LAK on r²SCAN geometries gives a Zn atom (bonded to 4 O; 3.52 Å from the defect) at interstitial H (charge -1; as H on metal; nearest metals Zn at 1.6 Å, Ga at 1.8 Å, Zn at 2.4 Å, Ga at 3.0 Å and Zn at 3.1 Å) in a-GaZnO (Ga:Zn = 1:1) (remark: such values missed their lab check; a learned potential made the glass; usually not the lowest form at this charge) a ⁶⁷Zn quadrupolar coupling constant C_Q of 22.3 MHz.
RPBE predicts that one Pd adatom at the A step of Ir(111), the step with a square microfacet (remark: the same calculation in r2SCAN+rVV10 missed its lab check on metal adatoms) has an E_ads at the step foot (vs. free atom, negative = bound) of -3.711 eV.
HSE06 ΔSCF gives a Si atom (bonded to 1 H at 1.46 Å and 3 O at 1.60 to 1.62 Å; bonded to the added H; 2.7 Å into the amorphous SiO2 from the interface) at interstitial H (charge -1; 4.1 Å into the amorphous SiO2 from the interface) in a stack of m-HfO2(001) on a-SiO2 (remark: atoms' shifts narrowly missed their lab check; one small model of the interface; the frozen core made Si's shifts 12% too large in test molecules) a change in the same atom's Si 2p binding energy on introducing the defect of -0.75 eV.
r²SCAN+rVV10 gives the reaction N(g) → N(surface) on N-covered Rh(100) at a coverage of 13.9 N atoms/nm², starting from the clean surface (1.15 nm² cell) (remark: this method missed its lab check; a rebuilt layer, which a real surface needn't reach; its electronic state is in doubt; r2SCAN+rVV10's magnetism here may be an artefact) an average ΔE of reaction over the coverage range from zero to the present coverage of -4.76 eV.
rev-vdW-DF2 gives CH3OH adsorbed on Mo(321) precovered with 3.0 (CH3)3CN per nm² (1.67 nm² cell) (remark: this method missed its lab check on clean surfaces; the layer has a lower arrangement that the search missed; the search may have missed a lower arrangement of the layer; the clean surface's cell may differ in width) an adsorption energy difference from the bare surface (positive if weaker) of 0.16 eV.
DFT-PBEsol gives one Fe adatom at the A step of Pt(111), the step with a square microfacet a first-neighbour Pt distance at the step foot of 2.44 angstrom, a Bader charge at the foot of the step of 0.77 e and an absolute value of the Hirshfeld magnetic moment at the step's foot of 3.44 μB.
DFT-PBEsol gives C diffusion along the coincidence interface of Ru(0001) with Ta-terminated WC-type TaN(0001) (matched at 16:13 surface cells, rotated by 13.9°, TaN strained by 2.2% and 2.2%) (remark: the same calculation in r2SCAN missed its lab check; an idealized interface; metastable, as the host can rebuild around the defect) a Q along [2-1-10] (formation + migration) of 2.81 eV, a Q along [01-10] (formation + migration) of 2.81 eV, an activation energy difference relative to bulk diffusion, along the easiest direction of 1.23 eV and a Qgb − Qv + E_seg (minimum over directions, E_seg < 0 for segregation) of -1.03 eV.
r²SCAN+rVV10 gives the etch step (*Si)2SiF2 + F2(g) → (*Si)SiF3 + *SiF (F2 breaking the Si-Si back bond; once the site has reacted with 1 F2) on F/Si0.5Ge0.5(100)-(2×1) at a coverage of one F on each dimer atom (at the Si that starts bonded to F at 1.59, F at 1.59, Si at 2.33 and Si at 2.34 Å, whose 2.34 Å bond breaks, 1.22 nm² cell) (remark: its k-points omit Γ, so the gap may be too wide; one random arrangement of the alloy) an E_HOMO − E_vac of the slab before reaction of -7.05 eV, a slab LUMO energy vs. vacuum before the reaction step of -5.56 eV, a vacuum-referenced energy of the slab's highest occupied state after reaction and desorption of any volatile product of -7.11 eV and a lowest unoccupied energy level of the slab relative to vacuum after the reaction step and removal of any gaseous product of -5.46 eV.
LAK on r²SCAN geometries predicts that an O atom (bonded to 4 In; 3.33 Å from the defect) at interstitial H (charge +1; as a hydroxyl; nearest metals Zn at 2.4 Å, In at 2.6 Å, In at 2.8 Å, In at 2.9 Å and In at 3.0 Å) in a-InZnO (In:Zn = 2:1) (remark: such values missed their lab check; a learned potential made the glass; the structure isn't a minimum in HSE06) has a ¹⁷O quadrupole coupling C_Q (eQV_zz/h) of 2.66 MHz.
DD-PBE0 on HSE06 geometries gives Be on Al's site next to Ti on Al's site in wurtzite AlN in P63mc (charge +1, spin 1/2, about Cs symmetry, nucleus: Ti with 4 N at 1.91 Å, part of the defect, 5.0 Å from the atom with the most spin) (remark: transition-metal guests' couplings missed their lab check) an isotropic part of the ⁴⁷Ti hyperfine tensor of -1.92 MHz and a dipolar hyperfine constant T for ⁴⁷Ti (A∥ = a_iso + 2T) of -0.15 MHz.
LAK ΔSCF on r²SCAN geometries predicts that a Zn atom (with a share of the trapped electrons; neighbours O at 1.94, 2.04 and 2.21 Å; nearest metal Ga at 2.51 Å; 1.56 Å from the defect) at an O vacancy (charge 0; the missing O was bonded to 1 Ga and 3 Zn; nearest metals Zn at 1.6 Å, Ga at 1.7 Å, Zn at 2.3 Å, Zn at 2.5 Å and In at 3.2 Å) in In-Ga-Zn oxide (amorphous, 3:2:1 metal atomic ratio) (remark: not checked against measurements; a learned potential made the glass) has a Zn 2p binding energy relative to the average for zinc in the defect-free film of -0.23 eV.
PBEsol ΔSCF on HSE06 geometries predicts that a C atom (bonded to 1 H at 1.09 Å and 3 Si at 1.98 to 2.02 Å; 4.5 Å from the defect's centre; 0.5 Å into the amorphous SiO2 from the interface at the Si face (0001) of 4H-SiC) at an O vacancy with added 2 H (charge 0; 1.3 Å into the amorphous SiO2 from the interface at the Si face (0001) of 4H-SiC) in a stack of nitrided SiO2 on the 4H-SiC{0001} faces (remark: atoms' shifts narrowly missed their lab check; one small model of the interface) has a change in the same atom's C 1s binding energy on introducing the defect of 0.01 eV, a C 1s core-level shift in the initial-state approximation, with respect to the same atom in the absence of the defect of 0.02 eV and a final-state relaxation contribution to the C 1s BE shift vs. the same atom with no defect of -0.01 eV.